Calculated properties

At the r²SCAN's bands fitted to HSE06's (with spin-orbit coupling) level, monoclinic Ga2AlTe3 (C2/m, no. 12) shows an E_CBM − E_VBM of the bands used (HSE06+SOC) of 2.03 eV. According to r²SCAN's bands fitted to HSE06's (with spin-orbit coupling), monoclinic Cu2SiS3 (Cc) has an E_CBM − E_VBM of the bands used (HSE06+SOC) of 2.52 eV.